HfNiSc (space group P4/nmm) by DFT (PBEsol) -> formation energy from the elements -0.27 eV/atom
Cu2TiZn (space group Fm-3m) by HSE06 hybrid DFT (remark: doubtful: it includes the strain energy of another functional's geometry) -> formation energy from the elements -0.14 eV/atom
Bi3Ge2Mg2P (space group C2) by vdW-DF-cx -> formation energy from the elements 0.02 eV/atom
Ca2HfPSb3Zr (space group Pm) by HSE06 hybrid DFT -> formation energy from the elements -1.00 eV/atom